Calculated properties

formula & space group & system & method & remark & result \\
\hline
beta-elemental tin & I4$_1$/amd & - & GFN1-xTB (tight binding) & - & lowest zone-center optical phonon frequency (negative if imaginary) -53.06 cm-1 \\
C2 Co3 Li2 Ni3 & P$\bar{4}$m2 & - & PET-OMat-S (machine-learned potential) & - & lowest zone-center optical phonon frequency (negative if imaginary) 104.0 cm-1 \\
ordered SrBr$_{1.5}$I$_{0.5}$ & P$\bar{6}$m2 & +2.25% biaxial strain in (10$\bar{1}$0), no Poisson relaxation & LDA & - & lowest zone-center optical phonon frequency (negative if imaginary) 16.96 cm-1; mean electronic dielectric constant ε$_∞$ 2.796; directionally averaged long-wavelength refractive index 1.672 \\
Ga2AlBN4 & Pm & - & PET-OMat-S+D3(BJ) (machine-learned potential) & - & lowest zone-center optical phonon frequency (negative if imaginary) -112.6 cm-1 \\
gray elemental selenium & - & +3% biaxial strain parallel to (0001) & LDA & doubtful: it relaxed to a cell whose proportions differ from the given one's by over 8% & lowest zone-center optical phonon frequency (negative if imaginary) 128.9 cm-1 \\
1T-niobium(IV) selenide & P$\bar{3}$m1 & - & optB88-vdW & - & lowest zone-center optical phonon frequency (negative if imaginary) 141.3 cm-1 \\
Ag2 Ni1 Pt1 Ru4 & P4/mmm & - & PET-OMat-S (machine-learned potential) & - & lowest zone-center optical phonon frequency (negative if imaginary) -100.3 cm-1 \\
ZrGeO$_4$ (zirconium orthogermanate) & P$\bar{4}$m2 & - & MACE-MPA-0 (machine-learned potential) & - & lowest zone-center optical phonon frequency (negative if imaginary) -68.96 cm-1 \\
TiMoN2 & P-6m2 & at 9 GPa & GGA-PBEsol & - & lowest zone-center optical phonon frequency (negative if imaginary) 257.8 cm-1 \\
Cd2SeTe & P3m1 & -1.5% biaxial strain in the (11-20) plane & LDA & - & lowest zone-center optical phonon frequency (negative if imaginary) 26.98 cm-1 \\
Al2 Ni1 Rh1 & P4/mmm & -2.4% biaxial strain parallel to (001) & GGA-PBEsol & - & lowest zone-center optical phonon frequency (negative if imaginary) 154.0 cm-1 \\
C1 N2 S1 Sr6 & P4/mmm & - & GGA-PBEsol & - & lowest zone-center optical phonon frequency (negative if imaginary) -182.6 cm-1 \\